DFT results

Compound; Symmetry; Case; Functional; Remark; net spin moment [μ_B/atom]; experiment
HfFe₆Sn₆; P6/mmm; -; mBEEF; not the ground state; 1.13; -
Mo3MnAl2C2; P3m1; (11-20) surface, 5.9 Å film; DFT (r2SCAN); -; 0.46; -
Ta₃WRu₂; -; (101) surface slab, thickness ≈ 9 Å, indexed as {310} in the underlying cubic cell, Co substituted for the outermost Ru; N12; -; 0.00; -
BaYb2NiO5; -; (100) film, about 7 Å thick, with Co for the outermost Ni; DFT (PBEsol); doubtful; 0.28; -
IrCo4Ni3; P3m1; (11-20) surface, 6.3 Å film; HSE12s; doubtful: the cells may be in different spin or electronic states, so their differences needn't come from the stated change; 1.47; -
Ni₃In(100) surface; I4/mmm; 3.8 Å thin film; BEEF-vdW; -; 0.29; -
U₃FePt₂Ga₃; P6̄; -; DFT-LDA; -; 0.43; -
HfMn2P2; I4/mmm; (100) surface, 7.6 Å film; DFT (PBEsol); -; 0.34; -
Be₆Mn₈Si₆O₂₄SeS; P23; -; TASK; not the ground state; 0.87; -
Li₃UO₄; I4/mmm; -; DFT (PBEsol); -; 0.12; -
ZrFe₄Si₂; P4₂/mnm; -; rMS-RPBEl; -; 0.56; -
TiMnO₄; P2/c; -; LDA+U+SOC; not the ground state; 0.50; -
Co₂ZnAl₃(110) surface; P4/mmm; 6.1 Å thin film; DFT (PBEsol); -; 0.10; -
Fe3Al2Ge; P63/mmc; (10-10) surface, 4.2 Å film; DFT (PBEsol); -; 1.14; -
Yb₂GdIn₃; P3̄m1; -; DFT (r2SCAN); 4f moments left out; 1.21; -
ZrFeRhGa(110) surface; F4̄3m; 8.6 Å thin film; rMS-RPBEl; -; 0.27; -
FeCo₃Ga₂(110) surface; P4/mmm; 8.0 Å thin film; DFT (PBEsol); -; 0.83; -
CoIn₂(100) surface; Fddd; 3.9 Å thin film; hybrid DFT (HSE06); -; 0.61; -
lanthanum monoxide (LaO); -; (110) surface slab, about 10 Å thick, with neodymium in place of the outermost lanthanum; DFT (r2SCAN); -; 0.41; -
cementite (Fe3C); Pnma; -; hybrid DFT (HSE06); -; 2.13; saturation moment per atom = 1.2 μB (cementite, 291 K, average per Fe atom at 18 C)
CaCu₄Zn₄; -; (101) surface slab, around 11 Å in thickness, indices relative to the ordered structure's axes, outermost Cu exchanged for Mn; hybrid DFT (HSE06); -; 0.34; -
Co₃PtPd(112̄0) surface; R3m; 7.9 Å thin film; DFT (r2SCAN); -; 1.31; -
Pd2NiF8; C2/m; (100) surface, 13.4 Å film; hybrid DFT (HSE06); "not the ground state; doubtful"; 0.12; -
Co₅Pd(101̄0) surface; P3̄m1; 4.4 Å thin film; HISS; doubtful: the cells may be in different spin or electronic states, so their differences needn't come from the stated change; 1.76; -